With r²SCAN on HSE06 geometries, we obtain for Li<sub>Al</sub>–S<sub>N</sub> in wurtzite aluminium nitride (No. 186) (+2 charge state, S = 3/2, near-C3v symmetry) (remark: the ground state is unsure) a net spin on all the Al atoms of 0.04 electrons, a net spin on all the Li atoms of 0.09 electrons, a net spin on all the N atoms of 2.69 electrons and a net spin on all the S atoms of 0.18 electrons.